Calculated properties

1. reaction of MoCl₄ gas with 2 CH₃CH(CH₃)OH gas to form solid molybdenum, 2 CH₃C(CH₃)O(g) and 4 HCl(g): ωB97M(2) with measured sublimation enthalpies (remark: the same calculation in ωB97M-V missed its lab check) ΔH_298K for the reaction 0.86 eV
2. the reaction RuOF4(g) + 4/3 BH3(g) → Ru(s) + 4/3 BF3(g) + H2(g) + H2O(g): ωB97M(2) with measured sublimation enthalpies (remark: the same calculation in ωB97M-V missed its lab check) ΔH_298K for the reaction -11.31 eV